Simulation summary

Zr3SiO8 in Cmmm, Bi substituting for Zr (site 2 of 2), 1 in 6 / GGA-PBE (remark: doubtful) / net spin moment of the cell 0.333 μB / largest spin moment on one atom 0.056 μB
rhombohedral C2 Cr1 Ti1 in R3̄m, no. 166, neutral chromium vacancy, 28-atom cell, μi = μi(pure element) / DFT-LDA (remark: doubtful: it includes the strain energy of another functional's geometry) / formation energy 5.20 eV
TiVO4 in Cmmm / DFT-LDA / density of states within about 0.2 eV of the Fermi level 0.499 states/eV per atom / spin polarisation near the Fermi level 98.13 % / largest spin moment on one atom 1.036 μB
tetragonal O8 Sc1 Si2 Ta1 in I4̄m2, no. 119 / GGA-PBEsol (remark: doubtful: it includes the strain energy of another functional's geometry) / formation energy -3.05 eV/atom
(100) orthorhombic Ir1 Pd1 Si2 surface in Pmn2₁, no. 31, t_film = 3.5 Å / GGA-PBEsol / mean distance to the nearest neighbour 2.353 Å / distance between the film's outermost nuclei 2.384 Å / shortest distance between two atoms 2.353 Å
hexagonal Nb1 Se4 W1 in P6̄m2, no. 187, neutral niobium vacancy, 24-atom cell, μi = μi(pure element) / PET-OMat-S (machine-learned potential) (remark: doubtful: it includes the strain energy of another functional's geometry) / formation energy 3.96 eV
cubic Co1 Ge1 Ru1 Zn1 in F4̄3m, no. 216 / GGA-PBEsol / Poisson's ratio (Hill average) 0.328 / longitudinal speed of sound in a polycrystal 5.745 km/s / transverse speed of sound in a polycrystal 2.904 km/s / elastic Debye temperature 419.4 K
tetragonal Al2 Bi3 La1 O12 Sc2 in P4̄, no. 81 / SevenNet-0 (machine-learned potential) / formation energy -2.50 eV/atom